Simulation summary

## Nb13Rh3 (Amm2)
DFT (r2SCAN) results
minimum niobium–rhodium bond distance d_min: 2.69 Å
shortest Nb–Nb distance: 2.77 Å

## Sc8AuGa2 (C2/m)
DFT (r2SCAN) results
minimum scandium–gold bond distance d_min: 2.79 Å
minimum scandium–gallium bond distance d_min: 2.80 Å

## Ta2PtSe6 (C2/m)
r2SCAN+rVV10 results
minimum platinum–selenium bond distance d_min: 2.50 Å
minimum tantalum–selenium bond distance d_min: 2.56 Å

## Hf4Zn2In5 (P2/m)
DFT (r2SCAN) results
shortest Zn–Zn distance: 2.57 Å
minimum zinc–indium bond distance d_min: 2.81 Å
minimum hafnium–zinc bond distance d_min: 2.84 Å
shortest In–In distance: 2.95 Å

## C7H6HgI2N2 (P2_1/c)
r2SCAN+rVV10 results
minimum nitrogen–hydrogen bond distance d_min: 1.02 Å
minimum carbon–hydrogen bond distance d_min: 1.08 Å
minimum carbon–nitrogen bond distance d_min: 1.32 Å
minimum mercury–nitrogen bond distance d_min: 2.32 Å
minimum mercury–iodine bond distance d_min: 2.67 Å

## Sr2YHfO6 (P2_1/c)
DFT (r2SCAN) results
minimum hafnium–oxygen bond distance d_min: 2.08 Å
minimum yttrium–oxygen bond distance d_min: 2.24 Å
minimum strontium–oxygen bond distance d_min: 2.51 Å

## SrPd2P (Pnma)
DFT (r2SCAN) results
minimum palladium–phosphorus bond distance d_min: 2.46 Å
minimum strontium–palladium bond distance d_min: 2.98 Å

## La3AuGa3Ge2 (P-62m)
DFT (r2SCAN) results
minimum gold–gallium bond distance d_min: 2.79 Å
minimum gallium–germanium bond distance d_min: 2.92 Å
minimum lanthanum–gold bond distance d_min: 3.04 Å